crystal & space group & functional & remark & top zone-centre optical mode [cm^-1] \\
\hline
NaBrF6 & R-3m, no. 166 & DFT (PBEsol) & without LO-TO splitting & 569 \\
CaRu2BSi2 & P4/mmm & PET-OMAD-S (machine-learned potential) & without LO-TO splitting & 627 \\